We ran r2SCAN+rVV10 on HfO2 (polar orthorhombic Pca2₁) doped with Sr on 3.12% of the cation sublattice and charge-balanced by vacancies on 1.56% of O sites ((111)-oriented film at +1% biaxial strain, single Hf31SrO63 special quasirandom structure) and found that its effective CN of Sr is 6.3, its mean bond distance of Sr to its bonded neighbours is 2.442 Å, its effective CN of Hf is 6.6, its mean bond distance of Hf to its bonded neighbours is 2.133 Å, its effective CN of O is 3.3 and its mean bond distance of O to its bonded neighbours is 2.135 Å.
When charge-compensated Sr-doped tetragonal ZrO2 (P42/nmc) with Sr on 3.12% of cation sites and vacancies on 1.56% of O sites (in-plane cell vectors of the polar phase's (111) plane scaled by -3% biaxial strain, own orientation of lowest energy, one special quasi-random Zr31SrO63 cell) is calculated with r2SCAN+rVV10 (remark: the tetragonal cell is distorted, and is tetragonal only on average), the effective CN of Sr is 6.8, the mean bond distance of Sr to its bonded neighbours is 2.447 Å, the effective CN of Zr is 6.4, the mean bond distance of Zr to its bonded neighbours is 2.134 Å, the effective CN of O is 3.2 and the mean bond distance of O to its bonded neighbours is 2.139 Å.
When antipolar orthorhombic (Pbca) HfO2 with Sr on 6.25% of the cation sites and compensating vacancies on 3.12% of the O sites (stress-free, one quasi-random Hf30Sr2O62 cell) is calculated with r2SCAN+rVV10, the effective CN of Sr is 7.3, the mean bond distance of Sr to its bonded neighbours is 2.518 Å, the effective CN of Hf is 6.6, the mean bond distance of Hf to its bonded neighbours is 2.123 Å, the effective CN of O is 3.3 and the mean bond distance of O to its bonded neighbours is 2.126 Å.